1. TiAgZn intermetallic (space group P-6m2, #187): DFT (LDA) (remark: without LO-TO splitting) highest Γ-point phonon frequency 219 cm⁻¹
2. V2WNb2 intermetallic (space group R-3m, #166): SevenNet-l3i5 (machine-learned potential) volume per atom 15.8 Å³/atom
3. Ge3S2Te (space group P-3m1, #164): DFT (PBEsol) C44 70.53 GPa, Hill-averaged Poisson ratio 0.201, v_L (polycrystal) 4.942 km/s, polycrystalline transverse sound velocity 3.024 km/s, Debye temperature Θ_D from the average sound velocity 359.7 K
4. ZnCd5Se6 (space group C2): hybrid DFT (HSE06) mass per unit volume 6.141 g/cm^3, mean NN distance 2.625 Å, a 8.352 Å, b lattice parameter 19.54 Å, cell parameter along the c axis 4.166 Å, β angle of the conventional unit cell 118.8 deg
5. GaInAl2AsSb3 (space group Amm2, #38): PET-MAD-S 1.6 (machine-learned potential) Debye temperature Θ_D from the average sound velocity 250.3 K
6. Pd9CdIn2 intermetallic (space group P-3m1, #164): DFT (LDA) enthalpy of formation -0.38 eV/atom
7. TiV2SnS8 (space group P2/m): PBEsol+DMFT calculated band-gap energy 0.00 eV
8. HfWCu (space group P4/nmm): DFT (r2SCAN) DOS near E_F (about ±0.2 eV) 0.433 states/eV per atom, G_VRH 86.57 GPa, VRH Young's modulus 224.6 GPa, C11 306.8 GPa, C12 132.6 GPa, C13 124.5 GPa